- V11Ru [Immm]: r2SCAN meta-GGA ωp 5.88 eV, rms band velocity at the Fermi level 3.72 ×10⁵ m/s, ρ0λ product 5.73 ×10⁻¹⁶ Ω m², plasma frequency along the direction where it is lowest 5.03 eV, highest plasma frequency ωp in any direction 6.67 eV, resistivity–mean free path product along the best axis 4.57 ×10⁻¹⁶ Ω m²
- CaPd₃As₂ [C2/m, monoclinic]: r2SCAN meta-GGA ωp 2.66 eV, rms band velocity at the Fermi level 3.50 ×10⁵ m/s, ρ0λ product 26.1 ×10⁻¹⁶ Ω m², plasma frequency along the direction where it is lowest 2.09 eV, highest plasma frequency ωp in any direction 3.25 eV, resistivity–mean free path product along the best axis 18.9 ×10⁻¹⁶ Ω m²
- C₂₈H₂₆FeN₄O₁₈ [P-1, triclinic]: r2SCAN+rVV10 ωp 0.38 eV, rms band velocity at the Fermi level 0.56 ×10⁵ m/s, ρ0λ product 339 ×10⁻¹⁶ Ω m², plasma frequency along the direction where it is lowest 0.06 eV, highest plasma frequency ωp in any direction 0.65 eV, resistivity–mean free path product along the best axis 127 ×10⁻¹⁶ Ω m²
- PdCu5Au2 [I4/mmm]: r2SCAN meta-GGA ωp 6.85 eV, rms band velocity at the Fermi level 9.64 ×10⁵ m/s, ρ0λ product 10.7 ×10⁻¹⁶ Ω m², plasma frequency along the direction where it is lowest 6.54 eV, highest plasma frequency ωp in any direction 7.43 eV, resistivity–mean free path product along the best axis 9.34 ×10⁻¹⁶ Ω m²